Computed values

According to r²SCAN on HSE06 geometries, La on Hf's site next to Ta on Hf's site in HfO2 (Pca21) (charge -3, spin 1/2, about C1 symmetry, nucleus: Hf with 7 O at 2.05 to 2.20 Å, 3.44 Å from the atom with the most spin) (remark: hardly checked against measurements for such a metal; the electron may be partly the host's own; the isotropic part lacks core polarization) has an A$_{iso}$(¹⁷⁷Hf) of 29.9 MHz and an axial part (A∥ − A$_{iso}$)/2 of the ¹⁷⁷Hf hyperfine tensor of -0.64 MHz.